Computed values

compound & symmetry & lab value & theory & result \\
\hline
orthorhombic ZrMoN$_2$ & Pnma, No. 62 & - & r²SCAN & density 8.11 g/cm3; energy above the lowest-energy combination of other phases -34 meV/atom; cohesive energy of the solid 6.51 eV per atom; DOS at the Fermi level 0.29 per eV per atom \\
monoclinic Ta$_2$Nb$_4$SbS$_7$ & Pm, No. 6 & - & r²SCAN & density 6.18 g/cm3; cohesive energy of the solid 5.69 eV per atom; DOS at the Fermi level 0.35 per eV per atom \\
CuMgSiPN4 & I-4 & - & r²SCAN & density 4.19 g/cm3; energy above the lowest-energy combination of other phases 42 meV/atom; cohesive energy of the solid 4.96 eV per atom \\
Fe3PdN & Pm-3m & - & r²SCAN & density 8.41 g/cm3; energy above the lowest-energy combination of other phases -31 meV/atom; cohesive energy of the solid 4.73 eV per atom; DOS at the Fermi level 0.66 per eV per atom \\
orthorhombic germanium disulfide (GeS$_2$) & Ibam, No. 72 & GeS2 (phase not stated): density 2.94 g/cm³ (287 K), cohesive energy 3.63 eV per atom (heats of formation) & r²SCAN & density 2.67 g/cm3; energy above the lowest-energy combination of other phases 29 meV/atom; cohesive energy of the solid 3.64 eV per atom \\
rhombohedral Zn$_2$V$_3$O$_8$ & R$\bar{3}$m, No. 166 & - & r2SCAN+U & density 4.84 g/cm3; energy above the lowest-energy combination of other phases 68 meV/atom \\
tetragonal Cs$_2$PdGeO$_4$ & P4$_2$/m, No. 84 & - & r²SCAN & density 4.37 g/cm3; energy above the lowest-energy combination of other phases 68 meV/atom; cohesive energy of the solid 4.06 eV per atom \\
orthorhombic Na$_2$TaW$_5$N$_8$ & Pmmn, No. 59 & - & r²SCAN & density 12.40 g/cm3; energy above the lowest-energy combination of other phases -15 meV/atom; cohesive energy of the solid 6.22 eV per atom; DOS at the Fermi level 0.07 per eV per atom \\